First-principles data

triclinic Hf3TiO8 (#2), (010) surface, outermost layer 2 O, subsurface 2 O and 2 Hf | DFT-r2SCAN | surface relaxation Δz of the outer O atoms (relative to the slab center, outward positive): -0.11 Å
monoclinic BaAgAsS3 (#12), (11-1) surface, outermost layer half a layer of S, subsurface As | r2SCAN+rVV10 | surface relaxation Δz of the outer S atoms (relative to the slab center, outward positive): -0.30 Å
PrNiGe2 (Cmcm), (010) surface, ending in Ge over Pr | DFT-r2SCAN | surface relaxation Δz of the outer Ge atoms (relative to the slab center, outward positive): -0.15 Å
tetragonal YC2 (I4/mmm), (101) surface, ending in half a plane of Y over C | DFT-r2SCAN | surface relaxation Δz of the outer Y atoms (relative to the slab center, outward positive): -0.32 Å
orthorhombic La2NiBi (#62), (100) surface, outermost layer Bi, subsurface La and Ni | r2SCAN+rVV10 | surface relaxation Δz of the outer Bi atoms (relative to the slab center, outward positive): -0.01 Å
LiMgAsO4 (Pnma), (100) surface, ending in Mg over 2 O | DFT-r2SCAN | surface relaxation Δz of the outer Mg atoms (relative to the slab center, outward positive): -0.40 Å
monoclinic Ca2B2O5 (#14), (10-3) surface, outermost layer O (out of CaBO4), subsurface CaBO, CaBO3 (out of CaBO4) and CaBO4 | DFT-r2SCAN | surface relaxation Δz of the outer O atoms (relative to the slab center, outward positive): 0.07 Å
tetragonal CaPt2O4 (#131), (100) surface, outermost layer half a layer of Ca, subsurface PtO4 | DFT-r2SCAN | surface relaxation Δz of the outer Ca atoms (relative to the slab center, outward positive): -0.33 Å
InF3 (R-3c), (01-15) surface, ending in half a plane of In over F | DFT-r2SCAN | surface relaxation Δz of the outer In atoms (relative to the slab center, outward positive): -1.88 Å
tetragonal Sr2Ca2SbAsO (#107), (110) surface, outermost layer half a layer of Ca, subsurface Sr2SbAsO | r2SCAN+rVV10 | surface relaxation Δz of the outer Ca atoms (relative to the slab center, outward positive): -0.36 Å
Cd5SeS4 (R3m), (11-20) surface, ending in Cd5SeS4 over Cd5SeS4 | r2SCAN+rVV10 | surface relaxation Δz of the outer Se atoms (relative to the slab center, outward positive): 0.44 Å | surface relaxation Δz of the outer S atoms (relative to the slab center, outward positive): 0.10 Å
MAX-phase V2GaC, (10-10) surface, outermost layer half a layer of C, subsurface V2Ga | DFT-r2SCAN | surface relaxation Δz of the outer C atoms (relative to the slab center, outward positive): -0.14 Å
La5Sb3 (P63/mcm), (0001) surface, ending in half a plane of La over La3Sb3 | r2SCAN+rVV10 | surface relaxation Δz of the outer La atoms (relative to the slab center, outward positive): -0.07 Å
monoclinic Sc4GeTe4 (#12), (101) surface, outermost layer ScTe2 (out of Sc4GeTe4), subsurface Sc3GeTe2 (out of Sc4GeTe4) and Sc4GeTe4 | r2SCAN+rVV10 | surface relaxation Δz of the outer Sc atoms (relative to the slab center, outward positive): -0.18 Å
tetragonal Ba4HfAs4 (#137), (100) surface, outermost layer Ba (out of BaAs), subsurface As (out of BaAs) and Ba2HfAs2 | r2SCAN+rVV10 | surface relaxation Δz of the outer Ba atoms (relative to the slab center, outward positive): -0.12 Å
6H-perovskite Ba3CaRu2O9, (0001) surface, outermost layer half a layer of Ca, subsurface 3 O | DFT-r2SCAN | surface relaxation Δz of the outer Ca atoms (relative to the slab center, outward positive): -0.16 Å
monoclinic BaCaCrF7 (#13), (010) surface, outermost layer half a layer of F, subsurface 2 F | r2SCAN+U | surface relaxation Δz of the outer F atoms (relative to the slab center, outward positive): -0.10 Å
orthorhombic SnO (#29), (010) surface, outermost layer Sn, subsurface O | r2SCAN+rVV10 | surface relaxation Δz of the outer Sn atoms (relative to the slab center, outward positive): 0.02 Å
orthorhombic HfZrO4 (#65), (010) surface, outermost layer O, subsurface HfZrO2 | DFT-r2SCAN | surface relaxation Δz of the outer O atoms (relative to the slab center, outward positive): 0.03 Å
RbBaPS4 (Pnma), (101) surface, ending in Rb over 2 S | r2SCAN+rVV10 | surface relaxation Δz of the outer Rb atoms (relative to the slab center, outward positive): 0.01 Å
LiMg4Os2H13 (P63/mmc), (10-10) surface, ending in half a plane of Mg4H6 over 4 H | DFT-r2SCAN | surface relaxation Δz of the outer Mg atoms (relative to the slab center, outward positive): -0.32 Å
ThCr2Si2-type BaZn2P2, (001) surface, outermost layer half a layer of Ba, subsurface P | DFT-r2SCAN (remark: The ionisation energy lies outside the usual range, so it may be wrong) | surface relaxation Δz of the outer Ba atoms (relative to the slab center, outward positive): -0.59 Å
hexagonal SrAgGa (#187), (0001) surface, outermost layer half a layer of Sr, subsurface AgGa | DFT-r2SCAN | surface relaxation Δz of the outer Sr atoms (relative to the slab center, outward positive): -0.23 Å
tetragonal Ba2Ag3AlSn4 (#115), (112) surface, outermost layer AgSn, subsurface Ba2AgAlSn2 | DFT-r2SCAN | surface relaxation Δz of the outer Ag atoms (relative to the slab center, outward positive): -0.36 Å | surface relaxation Δz of the outer Sn atoms (relative to the slab center, outward positive): 0.13 Å